Simulation summary

With r2SCAN+U, we obtain for Ca3Fe2Hf2SiO12 (I4_1/acd) a net spin moment of 0.00 μB per atom.